The Ru$_{Fe}$ defect in Pt$_9$Rh$_2$Fe (P4/mmm) (site fraction 1/4) was studied in PBEsol (remark: doubtful), where its substitution energy equals 0.99 eV. The Cu$_{Au}$ defect in AuCo$_2$Sc$_5$ (Fmmm) (site fraction 1/4) was studied in PBEsol, where its substitution energy equals 1.56 eV. The Au$_{Pt}$ defect (13-fold site) in AlPt$_6$Mg$_5$ (Immm) (site fraction 1/12) was studied in PET-OMat-S (machine-learned potential), where its substitution energy equals 0.86 eV. Within r2SCAN, Sc substituting for Nd in NdP (Fm-3m) (1 in 16) (remark: doubtful: the run may have ended in a false, metastable or unconverged electronic or spin state) is found to have a substitution energy of 1.97 eV. Within r2SCAN, the Hf$_{Zr}$ defect in IrTiZr (C2/m) (site fraction 1/12) is found to have a substitution energy of 0.01 eV. Within SevenNet-l3i5 (machine-learned potential), the Cu$_{Ag}$ defect in AgPt$_2$Mg$_4$ (R$\bar{3}$m) (site fraction 1/4) is found to have a substitution energy of 0.24 eV. The Hg$_{Zn}$ defect in zinc oxalate (P2$_1$/c) (site fraction 1/6) was studied in HSE06+D3(BJ) (remark: doubtful: it includes the strain energy of another functional's geometry), where its substitution energy equals 2.88 eV. The Al$_{In}$ defect (4-fold site) in In$_2$ScS$_4$ (Imma) (site fraction 1/8) was studied in HSE06 (remark: doubtful: it includes the strain energy of another functional's geometry), where its substitution energy equals -1.28 eV. Within MACE-MPA-0 (machine-learned potential), the Ga$_{Sn}$ defect (next to 5 S and 1 Te) in ordered SnS$_{1.5}$Se$_{0.25}$Te$_{0.25}$ (Cm) (site fraction 1/8) is found to have a substitution energy of 0.03 eV. Within MACE-MPA-0 (machine-learned potential), the Ta$_{Ga}$ defect in wurtzite gallium arsenide (site fraction 1/24) is found to have a substitution energy of 1.82 eV. The Mn$_{W}$ defect in 2H-tungsten disulfide (P6$_3$/mmc) (site fraction 1/8) was studied in r2SCAN+D3(BJ), where its substitution energy equals 1.99 eV. Sb substituting for Te (site 1 of 2) in Ge6S3SeTe2 (P1) (1 in 4) was studied in r2SCAN (remark: doubtful: it includes the strain energy of another functional's geometry), where its substitution energy equals 0.70 eV. The Ba$_{Cs}$ defect (next to 2 Br, 3 Cl and 1 H) in Cs$_4$HCl$_2$Br (P2/m) (site fraction 1/16) was studied in vdW-DF (remark: doubtful: it includes the strain energy of another functional's geometry), where its substitution energy equals 1.23 eV. The Br$_{O}$ defect (site 3 of 3) in thortveitite-type scandium disilicate (site fraction 1/21) was studied in PBEsol, where its substitution energy equals 6.42 eV. Within r2SCAN+D3(BJ)-ATM, the H$_{O}$ defect in quicklime (site fraction 1/27) is found to have a substitution energy of 6.70 eV. Within r2SCAN, Mo substituting for Mn in Mn2Ga5 (P4/mbm) (1 in 12) is found to have a substitution energy of -0.18 eV.